Computed values

1. NaFe2OsO6 (space group R3, No. 146): r²SCAN enthalpy of formation -1.51 eV atom⁻¹
2. FeVF6 (space group Imma, No. 74): r2SCAN+U enthalpy of formation -2.89 eV atom⁻¹
3. BiHgSe2Br (space group C2/m, No. 12): r2SCAN+rVV10 enthalpy of formation -0.44 eV atom⁻¹
4. EuPtCd (space group Pnma, No. 62): r²SCAN enthalpy of formation -0.83 eV atom⁻¹
5. RbB2F7 (space group Imm2, No. 44): r2SCAN0 enthalpy of formation -3.22 eV atom⁻¹
6. OsVF8 (space group C2/m, No. 12): r2SCAN+U enthalpy of formation -2.41 eV atom⁻¹
7. YRe2 (space group P63/mmc): r²SCAN enthalpy of formation -0.23 eV atom⁻¹; vs lab value: formation enthalpy = -32.45 kcal/mol (298 K)
8. HgTe (space group Pa-3, No. 205): PBE enthalpy of formation -0.10 eV atom⁻¹; vs lab value: HgTe (cubic, F-43m): formation enthalpy = -32.2 kJ/mol (298 K)
9. Ti6BiSb (space group F4_132, No. 210): PBE enthalpy of formation -0.27 eV atom⁻¹
10. ordered Na0.5Li0.5TaS2 (space group P-3m1, No. 164): r²SCAN enthalpy of formation -1.41 eV atom⁻¹
11. HfNiGa (space group P-6m2, No. 187): PBE enthalpy of formation -0.53 eV atom⁻¹
12. NaCr2O4 (space group C2/m): PBE enthalpy of formation -1.93 eV atom⁻¹
13. LiB3O5 (space group Pna21): HSE06 enthalpy of formation -2.48 eV atom⁻¹; vs lab value: LiB3O5 (orthorhombic, Pna21): formation enthalpy = -2335.9 kJ/mol (298 K)
14. TlCl (space group P2_13, No. 198): r2SCAN+rVV10 enthalpy of formation -1.18 eV atom⁻¹; vs lab value: TlCl (cubic, Pm-3m): formation enthalpy = -204 kJ/mol (298 K)
15. AcFe2P2 (space group I4/mmm): r²SCAN enthalpy of formation -0.87 eV atom⁻¹
16. BaLa2O4 (space group P6_3/mmc, No. 194): r²SCAN enthalpy of formation -3.42 eV atom⁻¹
17. Na2MgSn (space group P63/mmc): PBE enthalpy of formation -0.21 eV atom⁻¹
18. FeCoAl (space group Cmmm, No. 65): r²SCAN enthalpy of formation -0.30 eV atom⁻¹
19. Lu4B2O9 (space group P2_1/c, No. 14): PBE0 enthalpy of formation -3.35 eV atom⁻¹
20. Y3O4Br (space group Cmcm, No. 63): HSE06 enthalpy of formation -3.49 eV atom⁻¹
21. BaZnBr4 (space group P-42_1c, No. 114): r2SCAN+rVV10 enthalpy of formation -1.77 eV atom⁻¹
22. Ta2AlC MAX phase (space group P63/mmc): PBE enthalpy of formation -0.54 eV atom⁻¹
23. NbBC (space group Cmcm, No. 63): r²SCAN enthalpy of formation -0.36 eV atom⁻¹
24. NaBiMo2O8 (space group I-4, No. 82): r2SCAN+rVV10 enthalpy of formation -2.08 eV atom⁻¹